Calculated properties

Q: What does r2SCAN+rVV10 with HSE06 band edges give for As-site P in alpha-As₂Te₃ (No. 12) (at the 4i position with 3 Te nearest neighbours at 2.67 Å on average) (remark: this method missed its lab check)?
A: The only stable charge state q is 0.00 e.

Task: estimate the r2SCAN meta-GGA result for an O atom (bonded to 3 In and 1 Zn at 2.04 to 2.25 Å) in amorphous indium gallium zinc oxide with an atomic ratio of In:Ga:Zn = 5:1:6 (quenched sample no. 2, free of defects) (remark: such values missed their lab check; a learned potential made the glass).
Answer: NQCC C_Q for ¹⁷O -2.25 MHz and quadrupolar asymmetry parameter ηQ 0.27

Q: What does HSE06-D3(BJ)//r2SCAN+rVV10 give for the etch step (*Si)(*SiH)2Si(OH) + HF(g) → (*Si)(*SiH)SiF(OH) + *SiH2 (HF breaking the Si-Si chain bond) on H-terminated Si(110) (one H per surface Si atom) (lateral cell size: 1.25 nm²) (remark: its k-points omit Γ, so the gap may be too wide)?
A: The theoretical E_gap (thin slab, incl. surface states, before reaction) is 2.50 eV, the E_HOMO (slab, before reaction, vs. vacuum) is -5.63 eV, the vacuum-aligned LUMO level of the starting slab is -3.12 eV, the theoretical thin-slab energy gap at the reaction saddle point, taking surface states into account is 2.48 eV and the theoretical bandgap of the thin slab with surface states in the adsorbed-product configuration is 2.49 eV.

Q: What does HISS give for interstitial H in amorphous InGaZnO4 of low density (5.24 g/cm³) (remark: a learned potential made the glass; not checked against measurements; some of its traps are shallow in r2SCAN, and may ionise in a larger cell)?
A: The standard deviation of the ε(+1/-1) transition level across defect sites is 0.24 eV and the standard deviation over sites of the transition level ε(+1/-1), including any exothermic hop at each charge is 0.24 eV.

Q: What does ωB97X-D3(BJ) give for gaseous Ga(OMe)3⁺ (doublet, rearranged, cation of: trimethoxogallium)?
A: The closest Ga-O distance is 1.724 Å.

Task: estimate the optB88-vdW//rev-vdW-DF2 result for the reaction CH3NCCH2* → CH3N* + CH2C* on Ru/Si-terminated CsCl-type RuSi(110) (remark: not checked against measurements).
Answer: surface reaction energy ΔE, each adsorbate in its own cell -0.49 eV

Q: What does harmonic transition-state theory on rev-vdW-DF2 give for the reaction Ta(NH2)Cl* → TaCl* + NH2* on N-terminated ε-TaN(10-11) (remark: this method missed its lab check on barriers)?
A: The log10 kf(200 °C) in s⁻¹ is 5.7, the log10 kf(300 °C) in s⁻¹ is 7.0, the log10 kf(400 °C) in s⁻¹ is 7.9 and the log10 of the backward rate constant in site⁻¹ s⁻¹ at 300 °C and unit coverages is 6.4.

Q: What does rev-vdW-DF2 give for H loss from CH₂CHC* to give CHCHC* and H* on the Si-terminated (210) facet of TiSi (axis convention b < c < a)?
A: The d(C–H) at the transition state for the bond being cleaved is 1.48 Å, the imaginary frequency of the transition state (magnitude, rigid slab) is 863 cm⁻¹, the Bader charge on the adsorbate in the transition state (net) is -2.19 e and the ZPVE correction to the forward barrier height is -0.14 eV.

Task: estimate the LDA on r2SCAN+rVV10 geometries result for an M-phase (P21/c) HfO₂ (1̄11) film with 6 layers of metal ions and vacuum on both sides (clean surfaces, 1 Be substituting for Hf and 1 O vacancy per 44 Å² cell, dopants in the subsurface (second) cation layer) (remark: the same calculation in r2SCAN+rVV10 missed its lab check).
Answer: segregation energy from the film's middle (negative if favorable) -0.301 eV per Be

Task: estimate the LDA on r2SCAN+rVV10 geometries result for an M-phase (P21/c) HfO₂ (1̄11) film with 5 layers of metal ions and vacuum on both sides (3 NH₃ adsorbed on each surface per 44 Å² cell) (remark: not checked against measurements; sensitive to the arrangement of H).
Answer: magnitude of the vacuum-level offset between the two faces 0.01 eV

Task: estimate the HSE06 on r2SCAN geometries result for a Zn atom (neighbours O at 1.99, 2.01, 2.10 and 2.11 Å; H at 1.82 Å; nearest metal Zn at 2.92 Å; 1.82 Å from the defect) at interstitial H (charge -1; as H on metal; nearest metals Zn at 1.8 Å, In at 1.9 Å, Zn at 2.8 Å, Ga at 3.0 Å and Zn at 3.2 Å) in amorphous indium gallium zinc oxide with an atomic ratio of In:Ga:Zn = 1:2:1 (remark: such values missed their lab check; a learned potential made the glass; usually not the lowest form at this charge; includes a lasting rearrangement of the glass).
Answer: C_Q (e²qQ/h) of ⁶⁷Zn 13.0 MHz and quadrupolar asymmetry parameter ηQ 0.61

Task: estimate the r2SCAN meta-GGA result for the metal with the most spin at an O vacancy holding one H (charge 0; with one electron trapped on metals) in amorphous Ga2O3 (remark: not checked against measurements; a learned potential made the glass; this method's Ga and In couplings were 30 to 70% too small in two measured radicals; the isotropic part lacks core polarization; such forms are almost never the stable ones; some sites may ionize in a larger cell).
Answer: isotropic ⁶⁹Ga hyperfine coupling (mean over the 6 sites where it's bonded to 4 O) 2666 MHz

Q: What does transition-state theory on rev-vdW-DF2//r2SCAN+rVV10 give for the reaction [C4H9S]* + MoO2Cl2 → Cl* + [C4H9S]MoO2Cl* at a full inhibitor layer of butanethiol (bound by BuSH → C4H9S* + ½ H2; 5.7 per nm²), less one molecule per cell, on bare Ru(0001) (1.57 nm² cell, gas at 10 Pa) (remark: not checked against measurements; from a constrained structure, not a true saddle; the adsorbed precursor is ionized, so this holds only at about one per cell; the top may be a constrained point on the way into the layer; with estimated vibrations)?
A: The log10 k_fwd (k_fwd in s⁻¹, adsorbed reactant) at 400 °C is 4.1.

Task: estimate the HSE06 hybrid DFT result for a Si dangling bond (backed by two O and one Si) with added H near the interface of SiO2 on Si(001) (model 2) (0.9 Å into the amorphous SiO2 from interface 1) (remark: one site in one model; a nearby site is lower; a lower state of another sort isn't counted; a lower structure may be missing; this method missed its lab check).
Answer: Eb(H) at constant q = 0 (vs. free H atom, Eb > 0 means bound) 3.73 eV

Q: What does PBEsol on rescaled r2SCAN geometries give for a neutral Ru vacancy in cubic AlRu (No. 221) (Ru chemical potential set to that of the pure element) (remark: not checked against measurements)?
A: The defect formation enthalpy ΔHf is 1.8 eV.

Task: estimate the r2SCAN-D4//ωB97X-D3(BJ) result for the HfCl₄ + PH₃ dissociation channel of the isolated HfCl₄(PH₃) molecule (remark: not checked against measurements).
Answer: D_0 0.39 eV

Task: estimate the optB86b-vdW result for an antiparallel bilayer of PtSe2 on HfSe2 sliding from AbC AcB to AbC BaC stacking (sites lettered from the bottom, anions in capitals, strained to a common lattice) (remark: not checked against measurements).
Answer: in-plane lattice parameter a 3.719 Å, electrostatic potential step change (top − bottom, in vacuum) -153.7 mV and half the magnitude of the change in 2D out-of-plane polarization on switching 0.680 pC/m

Task: estimate the LAK on r2SCAN geometries result for an In atom (bonded to 5 O; to 6 O without the defect; 2.25 Å from the defect) at an O vacancy (charge 0; the missing O was bonded to 4 In; nearest metals In at 1.7 Å, In at 2.1 Å, In at 2.2 Å, In at 2.4 Å and Ga at 3.4 Å) in amorphous indium gallium zinc oxide with an atomic ratio of In:Ga:Zn = 3:1:2 (remark: such values missed their lab check, which had only other elements; a learned potential made the glass; includes a lasting rearrangement of the glass).
Answer: ¹¹⁵In quadrupole coupling C_Q (eQV_zz/h) -255 MHz

Task: estimate the r2SCAN+rVV10 result for wurtzite AlN with Be on 8.33% of the cation sites and Sn on 8.33% of the cation sites (stress-free, one quasi-random Al40Be4Sn4N48 cell).
Answer: cell volume per cation 21.02 Å³, c/a ratio 1.600 and mean internal coordinate u 0.3818

Q: What does PBE0-D3(BJ)//ωB97X-D3(BJ) give for the gas-phase dissociative ionization e⁻ + Mg(SH) → Mg + SH⁺ + 2 e⁻ (remark: not checked against measurements)?
A: The minimum energy thermochemically required for the reaction at 0 K is 12.44 eV.

Q: What does r2SCAN meta-GGA give for interstitial F in tetragonal Al₃Ru₂ (No. 139) (P_F₂ = 1 bar, solid solution only, compounds not considered) (remark: not checked against measurements; beyond the dilute limit, so only a formal value)?
A: The log10 of the equilibrium concentration of dissolved F in atoms per host atom at 100 °C is 0.0 and the log10 of the equilibrium concentration of dissolved F in atoms per host atom at 400 °C is -1.6.

Task: estimate the DFT (PBEsol) result for Au_6 cluster on graphene (most stable structure located, not reacted with the substrate) (remark: the same calculation in r2SCAN+rVV10 missed its lab check).
Answer: Eb = [n E_adatom/slab − E_cluster/slab − (n − 1) E_slab]/n 1.88 eV, E_f/atom, referenced to the bulk metal 1.45 eV, per-atom atomization energy of the supported cluster, to free atoms and the bare surface 2.29 eV, energy required to break up into separate 4- and 2-atom clusters on the surface 2.17 eV and energy required to break up into separate 3- and 3-atom clusters on the surface 3.30 eV

Task: estimate the r2SCAN with HSE06 band edges result for interstitial Mo in B-Ta2O5 (C2/c) (remark: a lower state may be missing; an unsure finite-size correction; such peaks were too low in GaN).
Answer: emission maximum assuming radiative electron capture by a center of charge +5 1.49 eV

Q: What does ωB97X-D3(BJ) give for gaseous InMe3(SMe2)⁺ (doublet, cation of: (dimethyl sulfide)trimethylindium)?
A: The Hirshfeld spin pop. per CH3 ligand (max) is 0.80 and the Hirshfeld spin population on the dimethyl sulfide ligand is 0.01.